## bare W(110) surface, bis(tert-butylimido)bis(dimethylamido)molybdenum adsorbed on a full inhibitor layer of bis(dimethylamino)dimethylsilane (bound by SiMe2(NMe2)2 → SiC4H12N* + C2H6N*; 1.3 per nm²), lateral cell area: 1.48 nm²
r2SCAN+rVV10 results
remark: not checked against measurements
adsorption energy of the intact molecule, negative when bound: -0.78 eV

## bare Ru(0001) surface, pentakis(dimethylamido)tantalum adsorbed, lateral cell area: 1.01 nm²
optB88-vdW//r2SCAN+rVV10 results
remark: not checked against measurements
adsorption energy of the intact molecule, negative when bound: -1.60 eV

## amorphous Al2O3 with no terminating surface groups, HfCl4 adsorbed, lateral cell area: 1.11 nm²
optB88-vdW//r2SCAN+rVV10 results
remark: not checked against measurements; one patch of a glass that a learned potential made
adsorption energy of the intact molecule, negative when bound: -2.88 eV

## bare TiN(100), WF6 adsorbed on a full inhibitor layer of acetylacetone (enol) (bound by Hacac → C5H7O2* + ½ H2; 3.4 per nm²), 1.78 nm² cell
rev-vdW-DF2//r2SCAN+rVV10 results
remark: not checked against measurements; its electronic state is in doubt; the adsorbed precursor is ionized, so this holds only at about one per cell
adsorption energy of the intact molecule, negative when bound: -1.03 eV